Simulation summary

compound & system & theory & remark & result \\
\hline
amorphous Si3N4 with 4.3 NH2 and 4.3 NH per nm² & reaction N-H* + SiH3(NSi2H6) → N-SiH3* + disilazane, 1.16 nm² cell & r²SCAN+rVV10 & its edge-sharing tetrahedra may be unusually reactive; one patch of a glass that a learned potential made; the slab has a lower form & interatomic distance across the newly formed Si–N bond in the relaxed product 1.70 Å \\
hydroxylated α-cristobalite SiO2(101) with 4.9 single silanols per nm² & reaction O-SiHCl2* + NH3 → O-SiHCl(NH2)* + HCl (co-reactant's ligand exchange; following O-H* + SiHCl3 → O-SiHCl2* + HCl; the grafted Si is bonded to one O of the surface), 1.63 nm² cell & r²SCAN+rVV10 & - & interatomic distance of the newly created Si-N bond in the reaction product 1.71 Å; interatomic distance of the newly created H-O bond in the reaction product 0.98 Å \\